Computed values

We ran DFT (PBEsol) on hexagonal Mg1 Pd1 Sr1 (space group P-6m2) and found that its orientation-averaged ρλ product is 16.48 10⁻¹⁶ Ω m², its in-plane ρ0 × λ (⊥ c) is 14.47 10⁻¹⁶ Ω m², its ρλ along the c-axis is 22.81 10⁻¹⁶ Ω m², its ν (Hill average) is 0.355, its speed of sound (longitudinal, polycrystalline) is 3.529 km/s and its polycrystalline transverse sound velocity is 1.673 km/s. We ran DFT (PBEsol) on hexagonal Au1 Ba1 In1 (space group P-6m2) and found that its orientation-averaged ρλ product is 15.81 10⁻¹⁶ Ω m², its in-plane ρ0 × λ (⊥ c) is 16.75 10⁻¹⁶ Ω m², its ρλ along the c-axis is 14.22 10⁻¹⁶ Ω m², its ν (Hill average) is 0.349, its speed of sound (longitudinal, polycrystalline) is 2.694 km/s and its polycrystalline transverse sound velocity is 1.298 km/s. When hexagonal Ag1 Sn1 Ti1 (space group P63/mmc) is calculated with DFT (PBEsol), the orientation-averaged ρλ product is 23.53 10⁻¹⁶ Ω m², the in-plane ρ0 × λ (⊥ c) is 45.21 10⁻¹⁶ Ω m², the ρλ along the c-axis is 12.01 10⁻¹⁶ Ω m², the ν (Hill average) is 0.332, the speed of sound (longitudinal, polycrystalline) is 4.576 km/s and the polycrystalline transverse sound velocity is 2.293 km/s.